{"formula": "CuAu-ordered GaAlAs2", "case": "at 3 GPa", "xc": "DFT-PBEsol", "volume change [%]": -3.798}
{"formula": "B5PAs3Sb", "sg": "R3m", "xc": "DFT-PBEsol", "hole effective mass mh* harmonically averaged over directions [m0]": 0.291, "G_Hill [GPa]": 120.3, "E_VRH [GPa]": 278.4, "second-order elastic constant C11 [GPa]": 305.4, "second-order elastic constant C12 [GPa]": 54.97}